Task: estimate the SG4 result for a neutral native W interstitial in TaWMoP3 (space group No. 146) (24-atom supercell, referenced to the pure elements) (remark: doubtful: it includes the strain energy of another functional's geometry).
Answer: formation energy E_f 7.59 eV

Q: What does PBEsol give for a neutral Ge vacancy in LaGaGe (space group P3m1) (24-atom cell, from the pure elements)?
A: The formation energy E_f is 1.68 eV.

Q: What does PBEsol give for a neutral vacancy on the Sc sublattice (8-fold site) in Sc4NiCu3 (space group No. 123) (32-atom supercell, referenced to the pure elements)?
A: The formation energy E_f is 2.61 eV.

Q: What does LDA give for a neutral vacancy on the B sublattice (site 2 of 2) in GaB4P5 (space group No. 44) (30-atom supercell, referenced to the pure elements) (remark: doubtful: it includes the strain energy of another functional's geometry)?
A: The formation energy E_f is 3.51 eV.

Q: What does r2SCAN give for neutral antisite I on the Cu sublattice in a sheet of copper(I) iodide (CuI) (supercell of 36 atoms, under iodine-rich conditions) (remark: doubtful: a label or description may not fit the structure that was computed)?
A: The formation energy E_f is -0.17 eV.

Task: estimate the r2SCAN result for a neutral vacancy on the Mn sublattice (next to 2 Al, 6 Ga and 4 Mn) in Mn3Ga2Al (space group No. 65) (36-atom supercell, referenced to the pure elements).
Answer: formation energy E_f 1.02 eV

Q: What does r2SCAN give for neutral antisite Na on the Sn sublattice (6-fold site) in KNaSn2Cl6 (space group No. 146) (30-atom supercell, referenced to the pure elements)?
A: The formation energy E_f is -1.33 eV.

Q: What does HSE06 give for a neutral vacancy on the Ge sublattice (next to 2 Ge, 1 Ir and 5 Pt) in IrPt3Ge4 (space group No. 6) (32-atom supercell, referenced to the pure elements) (remark: doubtful: it includes the strain energy of another functional's geometry)?
A: The formation energy E_f is 1.85 eV.

Q: What does r2SCAN give for a neutral vacancy on the In sublattice (4-fold site) in In2AlN2As (space group No. 156) (24-atom supercell, referenced to the pure elements)?
A: The formation energy E_f is 5.46 eV.

Q: What does vdW-DF-C09 give for a neutral Se vacancy (site 1 of 4) in KLaGeSe4 (space group P21) (28-atom cell, from the pure elements) (remark: doubtful: it includes the strain energy of another functional's geometry)?
A: The formation energy E_f is 1.66 eV.

Q: What does r2SCAN give for a neutral vacancy on the Sn sublattice in Rh6SnSb (space group No. 225) (32-atom supercell, referenced to the pure elements)?
A: The formation energy E_f is 3.77 eV.

Q: What does r2SCAN+D3(BJ)-ATM give for neutral antisite Lu on the Sr sublattice (site 1 of 3) in Sr3Lu4O9 (space group No. 146) (32-atom supercell, referenced to the pure elements)?
A: The formation energy E_f is 1.10 eV.

Task: estimate the MACE-MPA-0 (machine-learned potential) result for a neutral P-on-As antisite (site 4 of 5) in In2Ga5P2As5 (space group Imm2) (28-atom cell, from the pure elements).
Answer: formation energy E_f -0.13 eV

Q: What does PET-OMat-S (machine-learned potential) give for neutral antisite Nb on the Ta sublattice (14-fold site) in Ta4Nb3W (space group No. 123) (32-atom supercell, referenced to the pure elements)?
A: The formation energy E_f is 0.06 eV.

Task: estimate the rVV10 result for a neutral vacancy on the Sb sublattice (site 1 of 2) in ScBiSb2Te6 (space group No. 8) (30-atom supercell, referenced to the pure elements).
Answer: formation energy E_f 1.91 eV

Task: estimate the PBEsol result for a neutral Y-on-Pd antisite (site 3 of 4) in YTi2Pd9 (space group P4/mmm) (24-atom cell, from the pure elements).
Answer: formation energy E_f 1.97 eV

Task: estimate the PET-MAD-S 1.6 (machine-learned potential) result for neutral antisite Pd on the Sn sublattice (site 2 of 2) in Pd15AuSn4 (space group No. 123) (40-atom supercell, referenced to the pure elements).
Answer: formation energy E_f 1.80 eV

Task: estimate the MACE-MPA-0+D3(BJ) (machine-learned potential) result for a neutral H interstitial defect in potassium tantalate (KTaO3) (space group No. 65) (30-atom supercell, referenced to the pure elements).
Answer: formation energy E_f 0.34 eV

Q: What does TM give for a neutral vacancy on the Si sublattice (site 2 of 8) in SnGe2Si4 (space group No. 160) (42-atom supercell, referenced to the pure elements) (remark: doubtful: it includes the strain energy of another functional's geometry)?
A: The formation energy E_f is 1.15 eV.

Task: estimate the r2SCAN result for a neutral vacancy on the Si sublattice (site 4 of 6) in VMoPt4Si6 (space group No. 6) (24-atom supercell, referenced to the pure elements).
Answer: formation energy E_f 2.75 eV

Task: estimate the HSE06 result for a neutral B interstitial in Ba2Pt3ZnSi4 (space group P-4m2) (30-atom cell, from the pure elements) (remark: doubtful: it includes the strain energy of another functional's geometry).
Answer: formation energy E_f 1.11 eV

Q: What does HSE06 give for a neutral vacancy on the Y sublattice (site 2 of 3) in Y5Rh2Sn (space group No. 69) (32-atom supercell, referenced to the pure elements) (remark: doubtful: it includes the strain energy of another functional's geometry)?
A: The formation energy E_f is 2.16 eV.

Q: What does SevenNet-l3i5 (machine-learned potential) give for a neutral vacancy on the N sublattice in SrNi2Si2N (space group No. 139) (30-atom supercell, referenced to the pure elements)?
A: The formation energy E_f is 1.54 eV.

Q: What does PBEsol give for a neutral vacancy on the Hf sublattice (site 2 of 2) in Hf2InN (space group No. 160) (28-atom supercell, referenced to the pure elements)?
A: The formation energy E_f is 2.76 eV.